Computed values

With DFT (r2SCAN), we obtain for LaEuCoH6 (space group F-43m) a magnetic moment per atom of 1.00 Bohr magnetons per atom.
With DFT (r2SCAN), we obtain for V₅Mo₄Cr (space group P4/mmm, no. 123) a magnetic moment per atom of 0.03 Bohr magnetons per atom.
With r2SCAN+rVV10, we obtain for AgMn(IO₃)₃ (space group P1̄, no. 2) a magnetic moment per atom of 0.00 Bohr magnetons per atom.
Calculations on Ni₆PdPt (space group P4/mmm, no. 123) with DFT (r2SCAN) yield a magnetic moment per atom of 0.68 Bohr magnetons per atom.
With DFT (r2SCAN), we obtain for Li₃BaMnN₃ (space group R3̄, no. 148) a magnetic moment per atom of 0.00 Bohr magnetons per atom.
Calculations on TiPdSb (space group Pnma, no. 62) with DFT (r2SCAN) yield a magnetic moment per atom of 0.33 Bohr magnetons per atom.
Calculations on Cs2Np2Se5 (space group Cmce) with r2SCAN+rVV10 yield a magnetic moment per atom of 0.67 Bohr magnetons per atom.
With r2SCAN+U, we obtain for K₂MnVF₆ (space group Fm3̄m, no. 225) a magnetic moment per atom of 0.20 Bohr magnetons per atom.
With r2SCAN+U, we obtain for NaCuPO₄ (space group P2₁/c, no. 14) a magnetic moment per atom of 0.00 Bohr magnetons per atom.
Calculations on Ti₂MnNiRh₂Al₂ (space group P4̄m2, no. 115) with DFT (r2SCAN) yield a magnetic moment per atom of 0.03 Bohr magnetons per atom.
With r2SCAN+U, we obtain for Ca₃Fe₂Ga₂O₁₀ (space group Pc, no. 7) a magnetic moment per atom of 0.47 Bohr magnetons per atom.
Calculations on Cs₂TlUBr₆ (space group Pmmn, no. 59) with r2SCAN+U yield a magnetic moment per atom of 0.30 Bohr magnetons per atom.
With r2SCAN+rVV10, we obtain for Cs2Pb2NpS6 (space group C2/m) a magnetic moment per atom of 0.00 Bohr magnetons per atom.
Calculations on Cs₂CdMnBr₆ (space group R3̄m, no. 166) with r2SCAN+U+rVV10 yield a magnetic moment per atom of 0.00 Bohr magnetons per atom.
Calculations on Na₂Hg(HF₂)F₄ (space group Pnnm, no. 58) with DFT (r2SCAN) yield a magnetic moment per atom of 0.10 Bohr magnetons per atom.
With DFT (r2SCAN), we obtain for Sc₆PdSn₂ (space group P6̄2m, no. 189) a magnetic moment per atom of 0.44 Bohr magnetons per atom.
With r2SCAN+U+rVV10, we obtain for CuOsBr₆ (space group C2/m, no. 12) a magnetic moment per atom of 0.00 Bohr magnetons per atom.
With DFT (r2SCAN), we obtain for La₇Rh₂Ge₂ (space group Imm2, no. 44) a magnetic moment per atom of 0.14 Bohr magnetons per atom.
Calculations on V₂RhPt₈ (space group C2/m, no. 12) with DFT (r2SCAN) yield a magnetic moment per atom of 0.15 Bohr magnetons per atom.
Calculations on Ca₂CeWO₆ (space group R3̄, no. 148) with r2SCAN+U yield a magnetic moment per atom of 0.20 Bohr magnetons per atom.
With DFT (r2SCAN), we obtain for Ni₆Pt₅Ge (space group Immm, no. 71) a magnetic moment per atom of 0.49 Bohr magnetons per atom.
With DFT (r2SCAN), we obtain for VWCr₂ (space group P4/mmm, no. 123) a magnetic moment per atom of 0.17 Bohr magnetons per atom.
Calculations on Sc₈Rh (space group I4/mmm, no. 139) with DFT (r2SCAN) yield a magnetic moment per atom of 0.05 Bohr magnetons per atom.
Calculations on Ti₂V₂Mn (space group I4/mmm, no. 139) with DFT (r2SCAN) yield a magnetic moment per atom of 0.00 Bohr magnetons per atom.
Calculations on Mn2Pd2PtAu2 (space group C2/m) with DFT (r2SCAN) yield a magnetic moment per atom of 0.00 Bohr magnetons per atom.
Calculations on CsCrPuCl₆ (space group C2, no. 5) with r2SCAN+U+rVV10 yield a magnetic moment per atom of 0.00 Bohr magnetons per atom.
Calculations on Ta₅Mo₄Ni (space group P4/mmm, no. 123) with DFT (r2SCAN) yield a magnetic moment per atom of 0.00 Bohr magnetons per atom.
Calculations on Rb₂AgMoBr₆ (space group R3̄m, no. 166) with r2SCAN+U+rVV10 yield a magnetic moment per atom of 0.00 Bohr magnetons per atom.
With DFT (r2SCAN), we obtain for GdTa₃O₉ (space group C2/m, no. 12) a magnetic moment per atom of 0.00 Bohr magnetons per atom.
Calculations on HfFe₆Al₆ (space group Immm, no. 71) with DFT (r2SCAN) yield a magnetic moment per atom of 0.91 Bohr magnetons per atom.
With r2SCAN+U, we obtain for CoAmO3 (space group C2/m) a magnetic moment per atom of 1.20 Bohr magnetons per atom.
With DFT (r2SCAN), we obtain for ScGa (space group Cmmm) a magnetic moment per atom of 0.00 Bohr magnetons per atom.